First-principles data

Formula; System; Theory; Greatest force pulling the H back [eV/Å]; Rise of the H at the greatest force [Å]; Angle of its flight from the normal (as the H comes clear) [degrees]; Kinetic energy of its lateral motion (as the H comes clear) [eV]; Kinetic energy of the slab (as the H comes clear) [eV]; Largest displacement in the slab (as the H comes clear) [Å]
Si0.5Ge0.5(100) (2×1), H-capped on every dimer atom, with 19.6 nm⁻² of extra O added; recoil ejection of H from the surface, kick along the outward normal to the H atom, which has 1 H-O bond to the surface and lies 0.63 Å below the highest atom, 1.22 nm² cell at 0 K, one trajectory after a recoil of 5.672 eV; r2SCAN molecular dynamics; 6.10; 0.44; 42; 0.17; 0.26; 0.17